Computed values

an isolated pair of neutral Ti and Au atoms, lowest electronic state found, spin-unrestricted | scalar-relativistic r2SCAN | 2M_S at R = 2.2 Å 3
shorted metal-ferroelectric-metal structure of Pca2_1 Hf$_{0.5}$Zr$_{0.5}$O$_2$(001) with W(110) as top and bottom electrodes, 8 cation planes thick, ordered alloy, bcc W strained to fit the film, single domain, polarization counted from cubic fluorite, with Si in place of all the outermost cations at its top interface, polarized away from the top interface | TASK on r2SCAN+rVV10 geometries (remark: not checked against measurements; an interface reacted) | out-of-plane electric field in the film (negative when opposite to the polarization) 2.0 MV/cm